Computed values

PBEsol gives NiCdAl4 (C2/m) a volume of 17.5 Å³/atom.
LDA gives N substituting for S (next to 2 Nb and 1 Ti) in TiNbS4 (Cmmm) (1 in 16) an electronic density of states near the Fermi level (within about 0.4 eV) of 0.394 states/eV per atom.
PBEsol predicts that an yttrium atom occupying a gadolinium lattice site (Y_Gd) in α-gadolinium metaborate (1 of 4 replaced) has a lattice parameter a of 9.628 Å, a length of lattice vector b of 8.005 Å, a cell length c of 6.190 Å, an average bond length at the dopant site (10 nearest neighbors) of 2.487 Å and a ΔV/V (per-atom volumes) of -0.510 %.
LDA predicts that CdZn2O3 (Cmc21) has a formation energy of -1.45 eV atom⁻¹.
SCAN gives the (100) face of Li2AgSb (Cmcm) (t_film = 8.1 Å) (remark: doubtful: it includes the strain energy of another functional's geometry) a surface formation energy of 0.42 J m⁻².
r²SCAN gives a neutral Ge vacancy in Mg2GeSiO6 (R3) (40-atom cell, from the pure elements) (remark: doubtful: it includes the strain energy of another functional's geometry) a defect formation enthalpy ΔHf of 10.78 eV.
PBE gives a bismuth atom occupying a titanium lattice site (Bi_Ti) in ordered Zr0.5Ti0.5O2 (I-4m2) (-1% biaxial strain in the (001) plane, 1/5 doping) a net magnetic moment of the simulation cell (spin only) of 0.999 μB and a maximum site-projected spin moment of 0.182 μB.
PBE gives a (111) film of Li2Te (about 11 Å thick, with Na for the outermost Li) a valence band maximum below the vacuum level of 2.77 eV.
PBE gives ordered AlP0.2As0.6Sb0.2 (R3m) an effective mass of electrons of 0.33 m_0.
PBE predicts that the (001) face of ReSTe (F-43m) (t_film = 10.0 Å) (remark: doubtful: it includes the strain energy of another functional's geometry) has a surface formation energy of 0.51 J m⁻².
PBEsol gives PbSiC2 (P-4m2) a computed band gap of 1.02 eV.
LDA predicts that the (100) face of LAO (I4/mcm) (t_film = 10.8 Å) (remark: doubtful: it includes the strain energy of another functional's geometry) has a surface formation energy of 1.65 J m⁻².
PBEsol gives the (010) face of orthorhombic palladium monosilicide (t_film = 5.2 Å) an electronic density of states near the Fermi level (within about 0.2 eV) of 0.384 states/eV per atom.
r²SCAN gives a nanosheet of boron nitride a valence band maximum below the vacuum level of 6.04 eV.
PW91 gives the (100) face of ordered CrP0.5As0.5 (Pmn21) (t_film = 6.2 Å) (remark: doubtful) an E_vac − EF of 4.50 eV.
PBE predicts that the (001) face of C49 zirconium disilicide (t_film = 3.7 Å) has a surface formation energy of 1.55 J m⁻².